Simulation summary

crystal & system & theory & remark & result \\
\hline
gaseous AlCl3 & name: aluminium trichloride & binary-encounter-Bethe (BEB) theory on G0W0 levels//ωB97X-D3(BJ) & not checked against measurements & electron-impact ionization rate coefficient (Maxwellian electrons, kT = 2 eV) 1.6e-16 m³/s; electron-impact ionization rate coefficient (Maxwellian electrons, kT = 3 eV) 1.9e-15 m³/s; electron-impact ionization rate coefficient (Maxwellian electrons, kT = 5 eV) 1.5e-14 m³/s; electron-impact ionization rate coefficient (Maxwellian electrons, kT = 10 eV) 8.5e-14 m³/s \\
gaseous Mg(SiMe3)Cl & name: chloro(trimethylsilyl)magnesium & binary-encounter-Bethe (BEB) theory on Hartree-Fock orbitals with an ωB97M-V threshold & not checked against measurements & electron-impact ionization rate coefficient (Maxwellian electrons, kT = 2 eV) 6.5e-16 m³/s; electron-impact ionization rate coefficient (Maxwellian electrons, kT = 3 eV) 4.7e-15 m³/s; electron-impact ionization rate coefficient (Maxwellian electrons, kT = 5 eV) 2.8e-14 m³/s; electron-impact ionization rate coefficient (Maxwellian electrons, kT = 10 eV) 1.4e-13 m³/s \\
gaseous AlO2 & name: aluminium dioxide & binary-encounter-Bethe (BEB) theory on G0W0 levels//ωB97X-D3(BJ) & not checked against measurements & electron-impact ionization rate coefficient (Maxwellian electrons, kT = 2 eV) 1.6e-16 m³/s; electron-impact ionization rate coefficient (Maxwellian electrons, kT = 3 eV) 1.3e-15 m³/s; electron-impact ionization rate coefficient (Maxwellian electrons, kT = 5 eV) 8.5e-15 m³/s; electron-impact ionization rate coefficient (Maxwellian electrons, kT = 10 eV) 4.3e-14 m³/s \\
gaseous NbOCl3 & name: trichlorooxoniobium & binary-encounter-Bethe (BEB) theory on Hartree-Fock orbitals with an ωB97M-V threshold & not checked against measurements & electron-impact ionization rate coefficient (Maxwellian electrons, kT = 2 eV) 1.3e-16 m³/s \\
gaseous NbCl4 & name: niobium tetrachloride & binary-encounter-Bethe (BEB) theory on G0W0 levels//ωB97X-D3(BJ) & not checked against measurements & electron-impact ionization rate coefficient (Maxwellian electrons, kT = 2 eV) 4e-16 m³/s; electron-impact ionization rate coefficient (Maxwellian electrons, kT = 3 eV) 3.5e-15 m³/s; electron-impact ionization rate coefficient (Maxwellian electrons, kT = 5 eV) 2.4e-14 m³/s; electron-impact ionization rate coefficient (Maxwellian electrons, kT = 10 eV) 1.3e-13 m³/s \\
gaseous acnac & name: the neutral radical of the 4-methylamino-3-penten-2-onato ligand & binary-encounter-Bethe (BEB) theory on G0W0 levels//ωB97X-D3(BJ) & not checked against measurements & electron-impact ionization rate coefficient (Maxwellian electrons, kT = 2 eV) 4e-16 m³/s; electron-impact ionization rate coefficient (Maxwellian electrons, kT = 3 eV) 3.3e-15 m³/s; electron-impact ionization rate coefficient (Maxwellian electrons, kT = 5 eV) 2.2e-14 m³/s; electron-impact ionization rate coefficient (Maxwellian electrons, kT = 10 eV) 1.2e-13 m³/s \\
gaseous Zn(iPr) & name: isopropylzinc & binary-encounter-Bethe (BEB) theory on G0W0 levels//ωB97X-D3(BJ) & not checked against measurements & electron-impact ionization rate coefficient (Maxwellian electrons, kT = 2 eV) 8e-16 m³/s; electron-impact ionization rate coefficient (Maxwellian electrons, kT = 3 eV) 4.3e-15 m³/s; electron-impact ionization rate coefficient (Maxwellian electrons, kT = 5 eV) 2.2e-14 m³/s; electron-impact ionization rate coefficient (Maxwellian electrons, kT = 10 eV) 9.6e-14 m³/s \\